{"compound": "cleavage of adsorbed cyclo[CH(SiH₂)CHCHCHCH] into adsorbed cyclopentadienyl and adsorbed SiH₂ on the Si-terminated NiSi₂(111) surface", "method": "r2SCAN+rVV10//rev-vdW-DF2", "remark": "not checked against measurements", "reaction energy (each species adsorbed separately) [eV]": 0.48}
{"compound": "δ-Ni2Al3", "space_group": "P-3m1", "method": "RPBE + Boltzmann transport", "remark": "the same calculation in r2SCAN missed its lab check", "phonon-limited resistivity at 673 K (along a) [μΩ cm]": 12.8, "phonon-limited resistivity at 673 K (along c) [μΩ cm]": 18.1, "phonon-limited resistivity at 673 K (averaged over directions) [μΩ cm]": 14.2}
{"compound": "monoclinic gallium(III) oxide", "system": "phosphorus-for-oxygen substitution (P_O), charge +2, spin 1/2, on the O site with 3 Ga at a mean 1.91 Å, about C1 symmetry, nucleus: O with 1 P at 1.64 Å and 2 Ga at 1.95 to 2.23 Å, 1.64 Å from the atom with the most spin", "method": "PBEsol on HSE06 geometries", "remark": "this charge is never the stable one", "isotropic ¹⁷O hyperfine coupling a [MHz]": -5.72, "axial ¹⁷O hyperfine coupling b (A∥ = a + 2b) [MHz]": -16.0, "quadrupole coupling eQVzz/h of ¹⁷O [MHz]": -5.33, "net spin on the atom (in its Voronoi cell) [electrons]": 0.094}
{"compound": "Si₂ surface species on an Al₃Ti(110) slab with aluminum termination", "method": "RPBE//rev-vdW-DF2", "remark": "the same calculation in rev-vdW-DF2 missed its lab check", "formation energy (against SiH4(g) and H2(g)) [eV]": 0.07}
{"compound": "4H-silicon carbide", "system": "boron-carbon pair (B_Si–Cᵢ), 4H host, defect of charge -1 at the Si site having 4 C atoms between 1.88 and 1.89 Å away", "method": "r²SCAN", "remark": "such values missed their lab check", "initial-state Si 2p binding-energy shift from the perfect crystal (mean over 2 atoms 3.1 Å from the defect's centre) [eV]": -0.49, "initial-state Si 2p binding-energy shift from the perfect crystal (mean over 2 atoms 3.2 Å from the defect's centre) [eV]": -0.57, "initial-state Si 2p binding-energy shift from the perfect crystal (mean over 2 atoms 3.3 Å from the defect's centre) [eV]": -0.34, "initial-state C 1s binding-energy shift from the perfect crystal (one atom 3.5 Å from the defect's centre) [eV]": -0.63, "initial-state C 1s binding-energy shift from the perfect crystal (mean over 2 atoms 4.6 Å from the defect's centre) [eV]": -0.53}
{"compound": "HBr/α-cristobalite SiO₂(101) with 4.9 Si–CH₃ nm⁻²", "system": "molecular adsorption, coverage 0.61 nm⁻²", "method": "RPBE-D3//r2SCAN+rVV10", "remark": "not checked against measurements", "adsorption energy (negative if bound) [eV]": -0.31}
{"compound": "cleavage of the Si–H bond in Si(SiH₃)₃-H (Si cluster model) by aqueous HF₂⁻", "system": "with 3 extra explicit water molecules and 1 M etchant, via an associative route", "method": "r2SCAN-D4/SMD//B3LYP-D4", "remark": "this method missed its lab check", "Gibbs energy barrier at 25 °C (largest rise from the reactants or any minimum reached first) [kJ/mol]": 75.8, "log10 of the Eyring rate per bond in s⁻¹ (25 °C, 1 mol/L of etchant)": -0.5}
{"compound": "amorphous In-Zn mixed oxide with a molar In-to-Zn ratio of 1:3", "system": "Zn atom (neighbours O at 1.98, 1.98 and 2.06 Å; H at 1.64 Å; nearest metal Zn at 2.88 Å; 1.64 Å from the defect) at an O vacancy holding two H (charge 0; as two H on metals; the missing O was bonded to 1 In and 3 Zn; nearest metals Zn at 2.1 Å, Zn at 2.1 Å, Zn at 2.3 Å, In at 2.3 Å and Zn at 3.2 Å)", "method": "r²SCAN", "remark": "such values missed their lab check; a learned potential made the glass", "quadrupole coupling C_Q of ⁶⁷Zn [MHz]": 19.6, "field-gradient asymmetry η": 0.58}
{"compound": "a free-standing (-111) film of 8 cation layers cut from monoclinic (P21/c) ZrO2", "system": "in-plane lattice relaxed, with areas as cut, bare", "method": "PBEsol on r2SCAN+rVV10 geometries", "remark": "not checked against measurements", "surface energy (mean of both faces) [J/m2]": 1.04, "energy relative to the bulk monoclinic (P21/c) phase [meV per cation]": 180.6, "magnitude of the difference between its faces' vacuum levels [eV]": 0.00}
{"compound": "Si0.5Ge0.5(100)-(2×1), with one H on each dimer atom, after replacing 6.5 H per nm² by Br", "system": "removal of one surface atom as GeBr(g), 1.23 nm² cell", "method": "rev-vdW-DF2//r2SCAN+rVV10", "remark": "not checked against measurements; an upper bound; one random arrangement of the alloy", "removal energy (at the easiest site found, with any ligands taken from the surface) [eV]": 4.43}
{"compound": "amorphous In-Ga-Zn-O (In:Ga:Zn = 2:2:1)", "system": "O atom (bonded to 1 In, 1 Ga and 1 Zn at 1.80 to 2.08 Å), pristine, quenched model 4", "method": "LAK on r2SCAN geometries", "remark": "such values missed their lab check; a learned potential made the glass", "quadrupole coupling C_Q of ¹⁷O [MHz]": 4.34}
{"compound": "gaseous POF3", "system": "name: phosphoryl fluoride", "method": "r2SCAN-D4//ωB97X-D3(BJ)", "remark": "not checked against measurements", "vertical ionization energy [eV]": 13.13, "adiabatic ionization energy [eV]": 12.28, "adiabatic electron affinity [eV]": 0.31, "anion vertical detachment energy [eV]": 3.17}
{"compound": "hydrogenated amorphous carbon with 36 atomic percent hydrogen (simulated as C₉₆H₅₄)", "system": "one NH3 molecule, at the bottleneck of a single glass model, 21-ring of C atoms, centered 1.25 Å from the nearest atom of the undeformed glass, closest gas–glass pair H–H at 1.65 Å", "method": "transition-state theory on r2SCAN+rVV10", "remark": "not checked against measurements; the glass is a bond-switching model; for the intact gas, which may also react with the glass; uncertain by an order of magnitude or more; a real film may be far more permeable", "log10 of the permeability in mol/(m s Pa) (that cell's, dilute gas, 200 °C)": -30.1, "log10 of the permeability in mol/(m s Pa) (that cell's, dilute gas, 400 °C)": -25.6}
{"compound": "amorphous Ga-Zn mixed oxide with a molar Ga-to-Zn ratio of 1:5", "system": "Ga atom (neighbours O at 1.80, 1.83 and 1.84 Å; nearest metal Zn at 2.88 Å; 1.89 Å from the defect) at an O vacancy (charge +1; the missing O was bonded to 2 Ga and 1 Zn; nearest metals Ga at 1.6 Å, Ga at 1.9 Å, Zn at 2.2 Å, Zn at 3.0 Å and Zn at 3.4 Å)", "method": "r²SCAN", "remark": "not checked against measurements; a learned potential made the glass; the structure isn't a minimum in HSE06; this method's Ga and In couplings were 30 to 70% too small in two measured radicals; the isotropic part lacks core polarization; this form is never the stable one in HSE06", "isotropic ⁶⁹Ga hyperfine coupling [MHz]": 257, "principal ⁶⁹Ga hyperfine value (smallest in size) [MHz]": 224, "principal ⁶⁹Ga hyperfine value (middle in size) [MHz]": 229, "principal ⁶⁹Ga hyperfine value (largest in size) [MHz]": 318}
{"compound": "MoBr₂(ads) → MoBr(ads) + Br(ads) on Si-terminated Mo₃Si(110)", "method": "harmonic transition-state theory on r2SCAN+rVV10//rev-vdW-DF2", "remark": "the same calculation in rev-vdW-DF2 missed its lab check on barriers", "log10 of the forward rate constant in s⁻¹ (200 °C)": 8.0, "log10 of the forward rate constant in s⁻¹ (300 °C)": 8.9, "log10 of the forward rate constant in s⁻¹ (400 °C)": 9.5, "log10 of the backward rate constant in s⁻¹ (300 °C, per site at unit coverages)": 11.2}
{"compound": "pseudomorphic osmium on TiN(111) with a complete oxygen monolayer in the next nitrogen sites", "method": "RPBE", "remark": "the same calculation in r2SCAN+rVV10 missed its lab check on wetting; an idealized termination", "energy per atom to add monolayer 1 from the unstrained bulk metal (negative if it wets) [eV]": 3.35, "energy per atom to add monolayer 2 from the unstrained bulk metal [eV]": -0.52, "energy per atom to add monolayer 3 from the unstrained bulk metal [eV]": 0.23, "change in surface energy from the first monolayer, against the bulk metal [J/m²]": 6.94, "binding energy per atom of the first monolayer against free atoms (positive if bound) [eV]": 4.25}
{"compound": "gaseous Hf(OMe)3", "system": "name: trimethoxohafnium", "method": "binary-encounter-Bethe (BEB) theory on Hartree-Fock orbitals with an ωB97M-V threshold", "remark": "not checked against measurements; Hartree-Fock's electronic state may differ from DFT's", "total electron-impact ionization cross section at 8 eV [Å²]": 0.466, "total electron-impact ionization cross section at 10 eV [Å²]": 0.930, "total electron-impact ionization cross section at 12 eV [Å²]": 1.34, "total electron-impact ionization cross section at 15 eV [Å²]": 2.93, "total electron-impact ionization cross section at 20 eV [Å²]": 6.15, "total electron-impact ionization cross section at 30 eV [Å²]": 11.3}
{"compound": "amorphous Ni₆₀Nb₄₀ (a-Ni₆₀Nb₄₀)", "system": "spin-restricted, neighbours counted up to 0.45 Å beyond the summed covalent radii", "method": "r²SCAN", "remark": "a learned potential made the glass", "mean number of Nb neighbours of Nb": 5.80, "mean number of Ni neighbours of Nb": 8.88, "mean number of Nb neighbours of Ni": 5.92, "mean number of Ni neighbours of Ni": 5.44}
{"compound": "bare W(110)", "system": "reaction Hf(NMe2)4 → Hf(NMe2)3* + NMe2* (Hf(NMe2)4 = tetrakis(dimethylamido)hafnium) at a full inhibitor layer of butanethiol (bound by BuSH → C4H9* + S* + ½ H2; 2.7 per nm²), 1.48 nm² cell, gas at 10 Pa", "method": "transition-state theory on optB88-vdW//r2SCAN+rVV10", "remark": "not checked against measurements; the inhibitors move aside, over an unknown barrier; with estimated vibrations", "log10 of the rate constant of the reaction from the adsorbed state in s⁻¹ (250 °C)": -4.7}
{"compound": "amorphous In-Ga-Zn-O (In:Ga:Zn = 1:1:2)", "system": "O atom (bonded to 1 In, 1 Ga and 1 Zn; 2.73 Å from the defect) at interstitial H (charge -1; as H on metal; nearest metals Ga at 1.6 Å, Ga at 2.4 Å, In at 2.4 Å, Zn at 2.5 Å and Zn at 3.2 Å)", "method": "HSE06 on r2SCAN geometries", "remark": "such values missed their lab check; a learned potential made the glass; usually not the lowest form at this charge", "quadrupole coupling C_Q of ¹⁷O [MHz]": 3.85}
{"compound": "HfCp2Cl2 adsorbed on Co(0001), with a full layer of H in fcc hollows", "system": "molecular adsorption, coverage 1.19 nm⁻²", "method": "r2SCAN+rVV10", "deformation energy of the surface [eV]": 0.00, "deformation energy of the adsorbate [eV]": 0.02, "interaction energy of the deformed adsorbate and surface [eV]": -0.69, "nonlocal dispersion term of the adsorption energy [eV]": -0.60}
{"compound": "first transition state in the aqueous cleavage of the Ge-H bond of GeH(SiH3)(OH)-H (a cluster model of SiGe) by OH⁻", "system": "3 further explicit waters, etchant at 1 mol/L, associative path; at this point: Ge-O forms and H transfer", "method": "B3LYP-D4/C-PCM", "Ge-H distance (bond to the leaving group) [Å]": 1.540, "magnitude of the imaginary frequency [cm-1]": 769, "Ge-O distance (forming bond) [Å]": 2.428, "angle between the forming bond and the bond to the leaving group [degrees]": 85}
{"compound": "SiCl₄ surface species on a TaSi₂(10-12) slab with silicon termination", "method": "optB88-vdW//rev-vdW-DF2", "remark": "the same calculation in rev-vdW-DF2 missed its lab check on binding energies", "harmonic free energy of adsorption at 10 Pa (200 °C) [eV]": 0.65, "harmonic free energy of adsorption at 10 Pa (300 °C) [eV]": 0.88, "harmonic free energy of adsorption at 10 Pa (400 °C) [eV]": 1.11}
{"compound": "amorphous In-Zn mixed oxide with a molar In-to-Zn ratio of 1:2", "system": "O atom (bonded to 3 In and 1 Zn; 2.93 Å from the defect) at an O vacancy (charge 0; the missing O was bonded to 2 In and 3 Zn; nearest metals Zn at 2.0 Å, In at 2.0 Å, Zn at 2.1 Å, In at 2.2 Å and Zn at 2.5 Å)", "method": "HSE06 on r2SCAN geometries", "remark": "such values missed their lab check; a learned potential made the glass; it may ionize in a larger cell", "quadrupole coupling C_Q of ¹⁷O [MHz]": -2.30}